DFT results

r2SCAN+rVV10 run on α-cristobalite SiO2(101) with 4.9 single silanols per nm², band of the skeletal bend at C bonded to three C and Ru (mixed with the symmetric Ru-C stretch of C bonded to three C and Ru; C-C stretch of CH3 bonded to C; the 2nd highest in wavenumber of 4 such; one mode per cell) at the reacting site after the step O-H* + Ru(EtCp)(dmpd) → O-Ru(dmpd)* + EtCpH (dmpd = 2,4-dimethylpentadienyl), 1.6 nm² cell (remark: the product may have lower forms) finished: participation of the named motion in the band = 35 %
r2SCAN+rVV10 run on β-Si3N4(0001) functionalized with NH2 at 6.0/nm² and NH at 6.0/nm², band of the Mo-N stretch of NH2 bonded to Mo (one mode per cell) at the reacting site after the step N-MoF5* + NH3 → N-MoF4(NH2)* + HF (earlier: MoF6 binds at N-H and loses F as HF; one surface proton had also moved), A_cell = 1.5 nm² (remark: the product may have lower forms) finished: participation of the named motion in the band = 73 %